Computed values

BaSr4O5 (barium strontium oxide) (No. 12), (010) facet, 3.7 Å film by LDA -> valence band maximum below the vacuum level 3.01 eV
WAs4 (tungsten arsenide) (No. 15) by HSE06 -> calculated band gap Eg 0.00 eV
LaRu2Sb2 (lanthanum ruthenium antimonide) (No. 67), manganese dopant on a ruthenium site (Mn_Ru) (5-fold site), 1 in 12 by r2SCAN -> lattice parameter a 6.470 angstrom, b 6.471 angstrom, cell parameter along the c axis 10.41 angstrom, mean dopant–neighbour distance over the 5 closest atoms 2.673 angstrom, volumetric strain based on volume per atom 0.718 %
Zr4TaC4 (zirconium tantalum carbide) (No. 87), (100) facet, 14.5 Å film by HSE06 -> calculated band gap Eg 0.00 eV